First-principles data

Within DFT-PBEsol, BaZn₂GeAl (I4mm) (on the lattice of BaZn2GeSi) is found to have an average distance from each atom to its closest neighbor of 2.702 angstrom and a ⟨dNN⟩ (Al site, 5-fold coordination) of 2.556 angstrom. Within DFT-HSE06, LiSr₂LaSe₄ (P2/m) is found to have a theoretical minimum vertical band gap of 2.250 eV, a harmonic mean of the directional hole effective masses of 0.730 m0, an isotropic shear modulus μ (Hill approximation) of 26.10 GPa, a Young's modulus (Voigt–Reuss–Hill average) of 65.33 GPa, a Poisson's ratio νH in the Hill approximation of 0.252 and an aggregate compressional wave velocity VP of 4.129 km s⁻¹. Within DFT (LDA), YScO₄ (Cm) (at 3 GPa) is found to have a volume per atom of 11 Å3/atom. In₂Al₂N₃P (Pmm2) was studied in DFT-r2SCAN, where its volume per atom equals 15 Å3/atom. Measurements on La2Se3 (I-43d) find a band gap of 2.3 eV. Within DFT-HSE06, La₂Se₃ (lanthanum sesquiselenide) (R3̄c) is found to have a theoretical minimum vertical band gap of 3.209 eV. Y₂Zn₄AlGa₃ (C222) was studied in optB88-vdW, where its density of states within about 0.2 eV of the Fermi energy equals 0.230 states/eV per atom. Within PET-OMat-S (machine-learned potential), TiWSi (P4/nmm) (on the lattice of TiVSi) (remark: without LO-TO splitting) is found to have a highest phonon wavenumber at q = 0 (without LO–TO splitting) of 411 cm-1. Within DFT (LDA), MnFeB₂ (Amm2) is found to have a volume per atom of 8 Å3/atom. Within rVV10, In₃GaSe₃S (Cm) (+0.5% uniaxial strain along [001]) (remark: without LO-TO splitting) is found to have a highest phonon wavenumber at q = 0 (without LO–TO splitting) of 262 cm-1. TiRu2Ge (P4/mmm) was studied in PET-OMAD-S (machine-learned potential), where its bulk modulus B equals 222 GPa. RbScGeCl6 (P312) (-0.75% biaxial strain in the (10-10) plane) was studied in evGW0@r²SCAN, where its theoretical minimum vertical band gap equals 6.476 eV. BeInAlTe₂Se₂ (C2) was studied in DFT-PBEsol, where its volume per atom equals 27 Å3/atom. Within DFT-PBEsol, IrPt3Rh4 (R-3m) (at 1.5 GPa) (remark: without LO-TO splitting) is found to have a highest phonon wavenumber at q = 0 (without LO–TO splitting) of 240 cm-1. Within SCAN+rVV10, LuInTa₂O₈ (Cm) is found to have a harmonic mean of the directional hole effective masses of 4.245 m0. In₂Al₂PSb₃ (P3m1) (on the lattice of In2Al2PAs3) was studied in DFT-HSE06, where its theoretical Eg equals 0.0 eV. Li₂PbGeSeS₃ (Cm) was studied in DFT-PBEsol, where its relative permittivity εr (electronic contribution, averaged over directions) equals 8.360 and its mean long-wavelength refractive index equals 2.891. When unstrained InSb (sphalerite, F-43m) is measured, the band gap is 0.18 eV (at Γ). InSb (indium(III) antimonide) (+1.2% uniaxial strain along [110]) was studied in DFT-r2SCAN (remark: doubtful: the gap is so narrow that the bands may be crossed or inverted), where its theoretical minimum vertical band gap equals 0.033 eV. Within DFT-HSE06, NiCu2In4 (R-3m) (+3% biaxial strain in the (0001) plane) is found to have a theoretical Eg of 0.0 eV. Within DFT-HSE06, VWP₂ (P3̄m1) is found to have a heat of formation of -0.7 eV per atom. TiCr₂ (Fd3̄m) (+3.38% shear strain between [001] and [110]) was studied in DFT-r2SCAN (remark: without LO-TO splitting), where its highest phonon wavenumber at q = 0 (without LO–TO splitting) equals 411 cm-1. Within DFT-HSE06, A15 trivanadium silicide (-0.8% uniaxial strain along [111]) (remark: without LO-TO splitting) is found to have a highest phonon wavenumber at q = 0 (without LO–TO splitting) of 353 cm-1. Within DFT-PBEsol, Nb₂MoW (Ama2) is found to have a density of states within about 0.4 eV of the Fermi energy of 0.964 states/eV per atom, an isotropic shear modulus μ (Hill approximation) of 43.63 GPa, a Young's modulus (Voigt–Reuss–Hill average) of 123.2 GPa, a max. Γ phonon freq. (computed cell) of 265.8 cm-1, an enthalpy of mixing ΔH_mix from the Pm3̄n end members Nb₃W and Mo₃W of -19.29 meV atom⁻¹ and a Poisson's ratio νH in the Hill approximation of 0.412. MgGeSe₂ (P6₃mc) was studied in DSH, where its theoretical Eg equals 1.9 eV. Within DFT-PBEsol, LiFeCl₄ (I4̄) is found to have an electron effective mass m* of 4.93 m0.